Task: estimate the DFT (PBEsol) result for barium rhodium hydride (Ba2RhH4) in I4/mmm.
Answer: logarithmic mean energy of the phonons that couple 17.2 meV and product of λ and the phonons' mean square energy 1079 meV²